Task: estimate the rev-vdW-DF2 result for the reaction CH3NH* → CH2NH* + H* on Si-terminated ZrSi2(021) (axes c < a < b) (remark: not checked against measurements).
Answer: reaction energy at infinite separation of the adsorbed species 0.50 eV

Q: What does r2SCAN+rVV10 give for tricarbonyl(trimethylenemethane)ruthenium adsorbed on a full inhibitor layer of butanal (bound by butanal → C4H7O* + ½ H2; 3.8 per nm²), less one molecule per cell, on clean ruthenium (0001) surface (1.57 nm² supercell) (remark: not checked against measurements)?
A: The molecular ΔE_ads (negative for binding) is -0.65 eV.

Task: estimate the binary-encounter-Bethe (BEB) theory on Hartree-Fock orbitals with an ωB97M-V threshold result for gaseous SiMe2(vinyl) (name: dimethyl(vinyl)silicon) (remark: not checked against measurements).
Answer: total cross section for ionization by electron impact at 8 eV 0.242 Å², total cross section for ionization by electron impact at 10 eV 0.669 Å², total cross section for ionization by electron impact at 12 eV 1.21 Å², total cross section for ionization by electron impact at 15 eV 2.58 Å², total cross section for ionization by electron impact at 20 eV 5.79 Å² and total cross section for ionization by electron impact at 30 eV 10.3 Å²

Task: estimate the ωB97M-V//ωB97X-D3(BJ) result for an intermediate of the gas-phase abstraction NiCl2 + CH3 → NiCl + CH3Cl (doublet, with both the old and the new bonds) (remark: not checked against measurements; spin-contaminated).
Answer: enthalpy relative to the separated reactants at 298 K -106.3 kJ mol⁻¹